Calculated properties

Q: What does HISS give for a regular In-O bond near the interface of amorphous SiO2 on amorphous InGaZnO4 (model 2) (0.2 Å into the amorphous SiO2 from interface 2, total charge 0, reaction: In-O + H2O → In-OH + H-O) (remark: one path at one site in one model; the bonds that change differ from those named; not checked against measurements)?
A: The reverse barrier is 0.56 eV.

Task: estimate the r²SCAN+rVV10 result for the reaction O-H* + O-Sn(NMe2)3* → (O)2Sn(NMe2)2* + HNMe2 (later ligand exchange; following O-H* + Sn(NMe2)4 → O-Sn(NMe2)3* + HNMe2; the grafted Sn is bonded to one O and one OH of the surface) on hydroxylated rutile SnO2(110) with terminal OH at 4.7 nm⁻² and bridging OH at 4.7 nm⁻² (1.29 nm² cell) (remark: this method missed its lab check on barriers; a lower path may exist; other bonds change too; sensitive to the slab's thickness).
Answer: reverse barrier (from the adsorbed products) 0.51 eV and overall barrier (largest rise from any state to a later one, desorption included) 0.96 eV

Task: estimate the r²SCAN+rVV10 result for the etch step (*N)2(*NCl)GaCl → the surface without it + GaCl(g) (GaCl leaving; once the site has reacted with 1 Cl2) on bare GaN(10-10) (0.99 nm² cell) (remark: not checked against measurements; a spin crossing wasn't calculated; it's only for a move to another site; the product is barely a minimum; the saddle may be that of another motion).
Answer: reverse barrier (from the adsorbed products) 0.02 eV

Task: estimate the ωB97M-V//r²SCAN+rVV10 result for the reaction O-H* + Hf(NMe2)4 → O-Hf(NMe2)3* + HNMe2 (first ligand exchange) on 4H-SiC(0001), with one OH on each top Si atom (0.98 nm² cell) (remark: r2SCAN+rVV10 missed its lab check on barriers; a barrierless path may exist; a lower path may exist; on the hexagonally stacked one of this polytype's two terraces; other bonds change too).
Answer: reverse barrier (from the adsorbed products) 1.44 eV

Task: estimate the rev-vdW-DF2//r²SCAN+rVV10 result for the etch step *Hf + *OH + HCl(g) → *Hf-Cl + H2O(g) (HCl turning OH into H2O) on hydroxylated (-111)-oriented monoclinic HfO2 bearing 2.3 terminal hydroxyls and 2.3 bridging hydroxyls (OH) per nm² (1.31 nm² cell) (remark: not checked against measurements; a barrierless path may exist; a lower path may exist; other bonds change too).
Answer: reverse barrier (from the adsorbed products) 0.76 eV

Q: What does HSE06-D3(BJ)//r²SCAN+rVV10 give for the etch step *TiF2 + HF(g) → *TiF2-F + H (on 1 F) (HF splitting its H-F bond) on fluorinated anatase TiO2(101), with 5.2 terminal F and 5.2 bridging F per nm² (1.16 nm² cell) (remark: not checked against measurements; other bonds change too; the product isn't quite the equation's)?
A: The reverse barrier is 0.85 eV.

Task: estimate the HSE06 result for a Si dangling bond (backed by two Si and one O) near the interface of Al2O3 on Si(001) (0.6 Å into the Si from interface 1, the upper (001) face of Si against Al2O3, total charge 0, reaction: Si• + H2O → Si-OH + H) (remark: one path at one site in one model; the released atom ends up bonded, not free; an end point may not be fully relaxed; more than one step, with one saddle converged; not checked against measurements).
Answer: reverse barrier 0.75 eV

Task: estimate the HISS result for a silicon dangling bond back-bonded to three carbon atoms near the interface of Al2O3 with the (0001) face of 4H-SiC (0.8 Å into the 4H-SiC from interface 1, the Si face, (0001), of 4H-SiC against Al2O3, total charge +1, reaction: Si-H → bare Si + H in a nearby bond) (remark: one path at one site in one model; the end is hardly a minimum; no saddle lies above both ends; the same calculation in HSE06 missed its lab check).
Answer: reverse barrier 0.00 eV

Q: What does ωB97M-V//r²SCAN+rVV10 give for the reaction SiH3* + H* → SiH2* + H2(g) (elimination from an adsorbed fragment; the group's H leaves with the other site's H) at the two atoms of one dimer (Si-SiH3 and Si-H) on H-terminated Si(001)-(2×1) except at the reaction site (2.36 nm² cell) (remark: not checked against measurements; the path's product lies well above the lowest)?
A: The reverse barrier (from the adsorbed products) is 0.16 eV.

Q: What does HSE06-D3(BJ)//r²SCAN+rVV10 give for the reaction BH3(g) → BH2* + H* (dissociative adsorption) at the two atoms of one dimer (bare Ge and bare Ge) on otherwise H-covered Ge(001)-2×1 (2.56 nm² cell) (remark: r2SCAN+rVV10 missed its lab check on barriers; other bonds change too)?
A: The reverse barrier is 0.31 eV.

Task: estimate the r²SCAN+rVV10 result for the etch step COF2(g) → COF (on 1 Mg and 1 O) + F (on 2 Mg) (COF2 breaking its C-F bond) on clean MgO(100) surface (1.41 nm² cell) (remark: not checked against measurements; a lower path may exist; the path starts from an adduct; the product is barely a minimum; the saddle covers only a later part of the step; the saddle covers only part of the step; the saddle may be that of another motion).
Answer: reverse barrier 0.01 eV

Task: estimate the RPBE//r²SCAN+rVV10 result for the etch step (*O)3Si(NH2) + HCl(g) → (*O)3SiCl + NH3(g) (HCl replacing NH2) on α-cristobalite SiO2(101) at a single-silanol coverage of 4.9 groups/nm² (1.63 nm² cell) (remark: r2SCAN+rVV10 missed its lab check on barriers; a higher saddle may lie on the way; the saddle covers only a later part of the step; the saddle covers only part of the step).
Answer: reverse barrier (from the adsorbed products) 0.58 eV

Task: estimate the r²SCAN+rVV10 result for an Ga3≡N• dangling bond near the Al2O3/GaN(0001) interface (1.0 Å into the GaN from interface 2, the N face, (000-1), of GaN against Al2O3, total charge 0, reaction: N• + H2 → N-H + H) (remark: one path at one site in one model; not checked against measurements).
Answer: reverse barrier 0.50 eV

Q: What does HSE06-D3(BJ)//r²SCAN+rVV10 give for the etch step *Ga + *OH + HF(g) + NH3(g) → *Ga-F + H2O(g) + NH3(g) (HF turning OH into H2O, with NH3 as the proton's relay, with its F going to Ga) on amorphous InGaZnO4 (6.9 OH/nm²) (1.16 nm² cell) (remark: not checked against measurements; a higher saddle may lie on the way; one patch of a glass that a learned potential made; the product is barely a minimum; the saddle covers only a later part of the step; the saddle covers only part of the step; the surface is metastable, as it has a lower form)?
A: The reverse barrier (from the adsorbed products) is 0.02 eV.

Q: What does HISS give for near-interfacial V_O in an amorphous Al2O3/InGa3Zn2O8 bilayer, both layers amorphous (0.8 Å into the amorphous InGa3Zn2O8 from interface 2, total charge +2, reaction: H in the O vacancy + H on a nearby anion → the vacancy + H2) (remark: one path at one site in one model; not checked against measurements)?
A: The reverse barrier is 1.29 eV.

Q: What does rev-vdW-DF2//r²SCAN+rVV10 give for the ligand transfer O* + BBr3 → O-BBr2* + Br*, which hands Br to a top Mo atom (originally bonded to 6 O) on clean (010) facet of α-MoO3 (1.29 nm² cell) (remark: not checked against measurements; a higher saddle may lie on the way; the saddle covers only part of the step; the slab may be too thin)?
A: The reverse barrier is 0.19 eV.

Task: estimate the r2SCAN result for a •N≡Si2Ga center near the Si3N4 interface with polar Al0.25Ga0.75N surfaces (1.5 Å into the amorphous Si3N4 from interface 1, the metal face, (0001), of Al0.25Ga0.75N against Si3N4, total charge 0, reaction: N• + H2 → N-H + H) (remark: one path at one site in one model; the released atom ends up bonded, not free; more than one step, with one saddle converged; not checked against measurements).
Answer: reverse barrier 2.32 eV

Task: estimate the RPBE result for a near-interface As dangling bond back-bonded to one Al, one Ga and one In in Al2O3/As-terminated In0.5Ga0.5As(001) (1.0 Å into the In0.5Ga0.5As from interface 2, the lower As-terminated (001) face of In0.5Ga0.5As against Al2O3, total charge 0, reaction: As-H + HF → As-F + H2) (remark: one path at one site in one model; an end point may not be fully relaxed; more than one step, with one saddle converged; not checked against measurements).
Answer: reverse barrier 0.16 eV

Q: What does r2SCAN give for silicon dangling bond with two Si neighbors and one O neighbor, near the interface between Si(001) and HfSiO4 (0.7 Å into the Si from interface 1, the upper (001) face of Si against HfSiO4, total charge 0, reaction: Si• + H2 → Si-H + H) (remark: one path at one site in one model; the released atom ends up bonded, not free; the products have a lower arrangement; the same calculation in HSE06 missed its lab check)?
A: The reverse barrier is 0.74 eV and the reaction energy (final less initial state) is -0.10 eV.

Task: estimate the r²SCAN+rVV10 result for silicon dangling bond with two Si neighbors and one O neighbor, near the interface between Si(001) and HfO2 (0.4 Å into the Si from interface 1, the upper (001) face of Si against HfO2, total charge 0, reaction: Si• + HF → Si-F + H) (remark: one path at one site in one model; the released atom ends up bonded, not free; an end point may not be fully relaxed; more than one step, with one saddle converged; not checked against measurements).
Answer: reverse barrier 1.31 eV

Task: estimate the HSE06 result for a Si dangling bond (backed by three O) near the interface of SiO2 on Si(110) (4.3 Å into the amorphous SiO2 from interface 2, total charge 0, reaction: Si• + H2 → Si-H + H) (remark: one path at one site in one model; the products have a lower arrangement; this method missed its lab check).
Answer: reverse barrier 0.07 eV

Task: estimate the HSE06 result for a missing O atom near the interface of SiO2 with 4H-SiC(11-20) (0.0 Å into the amorphous SiO2 from interface 1, total charge 0, reaction: Si-Si + H2 → Si-H + H-Si) (remark: one path at one site in one model; may include a change elsewhere in the stack; not checked against measurements).
Answer: reverse barrier 1.86 eV

Q: What does HSE06 give for defect-free O site near the all-amorphous interface of HfO2 on In3GaZn2O8 (4.0 Å into the amorphous In3GaZn2O8 from interface 1, total charge +1, reaction: O-H → H on another O, sought towards the channel's middle) (remark: one path at one site in one model; the products have a lower arrangement; not checked against measurements)?
A: The reverse barrier is 0.47 eV and the reaction energy (final less initial state) is -0.26 eV.

Task: estimate the RPBE//r²SCAN+rVV10 result for the reaction H* + H* → H2(g) (recombinative desorption) at the two atoms of the upper terrace's last dimer (Si-H and Ge-H) on 2×1-reconstructed Si(001) with rebonded SB steps and no spectator adsorbates (4.73 nm² cell) (remark: r2SCAN+rVV10 missed its lab check on barriers; a structure isn't fully relaxed; its electronic state is in doubt; the steps were kept buckled, though a level form with spins is lower in some methods).
Answer: reverse barrier (from the adsorbed products) 0.60 eV

Task: estimate the HSE06-D3(BJ)//r²SCAN+rVV10 result for the reaction SiHCl3(g) → SiHCl2* + Cl* (dissociative adsorption) at the two atoms of one dimer (bare Si and bare Si) on H-covered silicon (001) surface with 2×1 periodicity, apart from the reaction site, containing one subsurface P atom just under the reaction site (2.36 nm² cell) (remark: r2SCAN+rVV10 missed its lab check on barriers; its electronic state is in doubt).
Answer: reverse barrier 1.43 eV

Task: estimate the HISS result for an O vacancy in the near-interface region of amorphous Al2O3 on (001)-oriented bixbyite In2O3 (2.4 Å into the bixbyite In2O3 from interface 1, total charge 0, reaction: the O vacancy + H2 → 2 H on its cations) (remark: one path at one site in one model; the products have a lower arrangement; not checked against measurements).
Answer: reverse barrier 1.55 eV and reaction energy (final less initial state) -1.15 eV

Q: What does r2SCAN give for near-interfacial V_O in an amorphous HfO2/Al2O3 bilayer, both layers amorphous (1.9 Å into the amorphous HfO2 from interface 1, total charge +2, reaction: H in the O vacancy + H on a nearby anion → the vacancy + H2) (remark: one path at one site in one model; not checked against measurements)?
A: The reverse barrier is 2.42 eV.

Task: estimate the HSE06-D3(BJ)//r²SCAN+rVV10 result for the etch step *Sr + *OH + HCl(g) → *Sr-Cl + H2O(g) (HCl turning OH into H2O, with its Cl going to Sr; once the site has reacted with 1 HCl) on bare tetragonal SrTiO3(001), SrO-ended (1.21 nm² cell) (remark: not checked against measurements; a barrierless path may exist; a higher saddle may lie on the way; the saddle covers only a later part of the step; the saddle covers only part of the step).
Answer: reverse barrier (from the adsorbed products) 1.60 eV

Q: What does HSE06 give for a Si dangling bond (backed by three Si, a model of the Pb1 centre) near the interface of Si4O5N2 on Si(001) (1.0 Å into the Si from interface 2, total charge 0, reaction: Si-H + H2O → Si-OH + H2) (remark: one path at one site in one model; the bonds that change differ from those named; the products have a lower arrangement; not checked against measurements)?
A: The reverse barrier is 1.22 eV and the reaction energy (final less initial state) is 0.74 eV.

Q: What does RPBE//r²SCAN+rVV10 give for the etch step *RuOF + *F → RuOF2(g) (the Ru is an adatom, and takes F from the terrace) on Ru(0001) with 1.0×10¹⁴ F/cm² on its terrace (1.01 nm² cell) (remark: not checked against measurements)?
A: The reverse barrier (from the adsorbed products) is 0.24 eV.

Q: What does HSE06 give for defect-free O site near the all-amorphous interface of Al2O3 on In3GaZn2O8 (2.3 Å into the amorphous In3GaZn2O8 from interface 1, total charge +1, reaction: O-H → H on another O, sought towards the channel's middle) (remark: one path at one site in one model; an end point may not be fully relaxed; not checked against measurements)?
A: The reverse barrier is 0.93 eV.

Task: estimate the RPBE result for near-interfacial V_O in an amorphous Al2O3/InGaZnO4 bilayer, both layers amorphous (0.6 Å into the amorphous Al2O3 from interface 1, total charge 0, reaction: the O vacancy + H2 → 2 H on its cations) (remark: one path at one site in one model; may include a change elsewhere in the stack; its electrons have left the vacancy; not checked against measurements).
Answer: reverse barrier 1.23 eV